Simulation summary

| crystal | symmetry | case | theory | remark | energy of adsorption per fluorine atom from 1/2 F₂, negative when bound, neglecting zero-point vibrations [eV] |
|---|---|---|---|---|---|
| MoSi₂ | No. 139 | substrate-free layer, 0.59 nm thick, parallel to the (101) plane, 6 atomic layers, both faces Si-terminated and cut 0.99 Å above the next Mo layer, with 7.4 F atoms/nm² adsorbed in an ordered layer on the top face | RPBE on rescaled r2SCAN geometries | not checked against measurements | -3.75 |
| Al3Sc | Pm-3m | free-standing 0.71 nm thick (111) film, 3 atomic layers, with 3.5 F atoms/nm² adsorbed in an ordered layer on the top face | r2SCAN meta-GGA | not checked against measurements | -4.72 |
| NiAl | Pm-3m | free-standing 1.29 nm thick (100) film, 9 atomic layers, both faces Al-terminated, with 6.1 F atoms/nm² adsorbed in an ordered layer on the top face | PBEsol on rescaled r2SCAN geometries | not checked against measurements | -4.58 |
| Cu | No. 225 | substrate-free layer, 1.07 nm thick, parallel to the (100) plane, 6 atomic layers, with 7.8 F atoms/nm² adsorbed in an ordered layer on the top face | RPBE on rescaled r2SCAN geometries | not checked against measurements | -2.72 |